Sr2Y2Cu2SeSTe4 (Amm2)
functional: vdW-DF3-opt2
remark: doubtful: it includes the strain energy of another functional's geometry
energy of mixing from SrYCuSeTe2 and SrYCuSTe2 in the Cmcm structure: 0.626 meV/atom